* SnMn3(0001) [P6_3/mmc], 8.5 Å film: r2SCAN+rVV10 magnetic moment 2.38 μB per atom
* NiLaBN(100) [P4/nmm], 7.4 Å film: DFT (LDA) calculated band gap 0.00 eV; vs experiment: bulk NiLaBN (P4/nmm): band gap = 0 eV (a metal, no gap)
* NbTa2TiC4 [R3m], neutral V_Ti defect, 32-atom cell, from the pure elements: DFT (r2SCAN) formation energy 6.41 eV
* cobalt aluminide (CoAl) [R-3m], (10-10)-oriented surface, 6.2 Å film: DFT (PBEsol) surface energy 1.71 J/m²
* MoTi3N2 [Imm2], neutral Ti_i defect, under -3% of biaxial strain in the (001) plane ({001} on the underlying tetragonal axes), 30-atom cell, from the pure elements: DFT (PBE) formation energy 2.97 eV
* zirconium germanate (ZrGeO4) [Pmn2_1]: MACE-MPA-0 (machine-learned potential) formation energy -2.53 eV per atom
* HfN [P63/mmc], neutral N vacancy, under -3% of biaxial strain in the (0001) plane, 36-atom cell, Hf-rich: DFT (PBE) formation energy 0.11 eV
* γ-InSe [R3m], sheet, 3 layers: PBE+D3(BJ) cleavage energy 0.32 J/m²
* Sn8Se5S3 [Cm]: DFT (r2SCAN) (remark: doubtful: it includes the strain energy of another functional's geometry) formation energy -0.45 eV per atom
* hafnium oxide (HfO2) [P4_2/nmc], (100)-oriented surface, 8.9 Å film: r2SCAN+D3(BJ) electron affinity 1.56 eV; vs experiment: HfO2 (phase not stated): electron affinity = 2.5 eV
* Al3Ga2(010) [Immm], 4.1 Å film: rSCAN work function 4.50 eV
* SnTi2HfY4O14 [C2/m]: HSEsol calculated band gap 4.62 eV
* GaIn3Te2Se2 [P3m1], Sb_Se defect (next to 3 Ga), 1 in 8: PBE+D3(BJ) lattice constant a 4.141 Å, lattice constant c 16.90 Å, mean distance from the doped site to its 3 nearest neighbours 2.667 Å, change in volume per atom 0.529 %
* antiperovskite Na3OCl, neutral V_O defect, 35-atom cell: DFT (LDA) mean outward shift of the defect site's first shell of neighbours 0.055 Å, largest shift of a host atom 0.057 Å
* defect chalcopyrite CdGa2Te4 [I-4]: DFT (PBEsol) formation energy -0.33 eV per atom
* Zn2CdSSe2 [P1]: DFT (PBE) (remark: doubtful: it includes the strain energy of another functional's geometry) energy of mixing from Cd3SSe2 and Zn3SSe2 in the R3 structure 8.924 meV/atom
* Hf3InN4 [Pm-3m], neutral Hf-on-In antisite, 32-atom cell, from the pure elements: DFT (r2SCAN) formation energy -4.56 eV
* rock-salt TbSe [Fm-3m]: DFT (PBEsol) (remark: doubtful: the average over energy may be far from the value at the Fermi level itself, and can even change the other way) density of states within about 0.2 eV of the Fermi level 3.886 states/eV per atom
* Ge3C(11-20) [R3m], 3.7 Å film: DFT (PBE) electron affinity 4.09 eV
* AlGa4P5(100) [I-4m2], 5.8 Å film: DFT (r2SCAN) ionization energy 5.67 eV
* NiFeMn(11-20) [P3m1], 4.9 Å film: DFT (LDA) (remark: doubtful) density of states within about 0.2 eV of the Fermi level 1.736 states/eV per atom
* Sn2CuCo [P-3m1], Zn_Co defect, 16.7% Zn: DFT (r2SCAN) density of states within about 0.4 eV of the Fermi level 0.558 states/eV per atom
* Zn3S2Se [P3m1], (11-20) surface, 3.9 Å film: PBE+D3(BJ) ionization energy 5.93 eV
* Ta2Ti2Si3Ge [Pm], In_Ge defect, 1 in 4: DFT (r2SCAN) density of states within about 0.4 eV of the Fermi level 0.553 states/eV per atom